DFT (r2SCAN) gives CuAg4Au4 in I4/mmm, no. 139 a NN Ag–Ag separation of 2.79 Å and a shortest Cu–Au bond length of 2.80 Å. r2SCAN+rVV10 gives C8H9F2N3O4 in P21, no. 4 a shortest C–F bond length of 1.39 Å. DFT (r2SCAN) predicts that Zr4Ni2N in Fd-3m has a shortest Zr–N bond length of 2.27 Å and a shortest Zr–Ni bond length of 2.70 Å. DFT (r2SCAN) predicts that Hf2Ru5B2Sb in P4/mbm has a shortest Ru–B bond length of 2.21 Å, a shortest Ru–Sb bond length of 2.67 Å and a shortest Hf–B bond length of 2.72 Å. r2SCAN+rVV10 gives CsNpTiS4 in P-1, no. 2 a shortest Ti–S bond length of 2.24 Å, a shortest Np–S bond length of 2.84 Å and a shortest Cs–S bond length of 3.39 Å. r2SCAN+rVV10 gives HgTe in Pnma, no. 62 a shortest Hg–Te bond length of 2.76 Å. r2SCAN+U+rVV10 predicts that C5H16N2O10Te2V2 in P-1 has a shortest N–H bond length of 1.03 Å, a shortest H–C bond length of 1.09 Å, a shortest V–O bond length of 1.63 Å, a shortest H–O bond length of 1.74 Å and a shortest O–Te bond length of 1.89 Å. r2SCAN+U gives Zn2MnV3O8 in C2/m a shortest Mn–O bond length of 1.95 Å, a shortest Zn–O bond length of 1.96 Å and a shortest V–O bond length of 1.97 Å. DFT (r2SCAN) predicts that Au2Ge3 in P63/mmc, no. 194 has a shortest Au–Ge bond length of 2.62 Å. r2SCAN+rVV10 gives La3BiTe2 in P-3m1 a shortest La–Te bond length of 3.25 Å and a shortest La–Bi bond length of 3.27 Å. r2SCAN+U gives KGe2V3O9 in P63/mmc, no. 194 a shortest Ge–O bond length of 1.74 Å, a shortest V–O bond length of 1.94 Å and a shortest K–O bond length of 2.82 Å. DFT (r2SCAN) predicts that TiCr in P63/mmc has a NN Cr–Cr separation of 2.41 Å and a shortest Ti–Cr bond length of 2.55 Å. DFT (r2SCAN) predicts that BaZnSn4 in Cmcm, no. 63 has a shortest Zn–Sn bond length of 2.71 Å, a NN Sn–Sn separation of 2.83 Å and a shortest Ba–Sn bond length of 3.58 Å. r2SCAN+rVV10 predicts that C10H20CdN10O10 in P-1, no. 2 has a shortest Cd–O bond length of 2.24 Å. DFT (r2SCAN) predicts that Mg4PdIn3 in P4/mmm has a shortest Mg–Pd bond length of 2.74 Å and a shortest Mg–In bond length of 3.14 Å. DFT (r2SCAN) predicts that CmPO4 in P21/c, no. 14 has a shortest P–O bond length of 1.53 Å and a Cm–O nearest-neighbor distance of 2.42 Å. DFT (r2SCAN) predicts that MgSnF4 in Cmc21, no. 36 has a shortest Mg–F bond length of 1.90 Å and a shortest Sn–F bond length of 2.11 Å. r2SCAN+rVV10 predicts that Cs3K2AgSb2 in R-3m, no. 166 has a shortest Ag–Sb bond length of 2.68 Å, a shortest K–Sb bond length of 3.59 Å, a shortest Cs–Ag bond length of 3.68 Å and a shortest Cs–K bond length of 3.84 Å. DFT (r2SCAN) predicts that Ni7Ge2Si in I4/mmm, no. 139 has a shortest Ni–Ge bond length of 2.34 Å, a NN Ni–Ni separation of 2.42 Å and a shortest Ni–Si bond length of 2.42 Å. DFT (r2SCAN) predicts that La2ScMgO in P4/mmm, no. 123 has a shortest Sc–O bond length of 2.09 Å, a shortest La–O bond length of 2.70 Å and a shortest La–Mg bond length of 3.41 Å. DFT (r2SCAN) predicts that Co4Ge5 in P21/m, no. 11 has a shortest Co–Ge bond length of 2.27 Å. DFT (r2SCAN) gives Li5V2N5 in C2/m, no. 12 a shortest V–N bond length of 1.69 Å and a shortest Li–N bond length of 2.05 Å. DFT (r2SCAN) predicts that SrNi2Zn in R-3m, no. 166 has a shortest Ni–Zn bond length of 2.41 Å and a shortest Sr–Ni bond length of 2.86 Å. DFT (r2SCAN) predicts that Sc3Pd2Zn4 in C2/m, no. 12 has a shortest Pd–Zn bond length of 2.53 Å, a NN Zn–Zn separation of 2.53 Å and a shortest Sc–Zn bond length of 2.77 Å.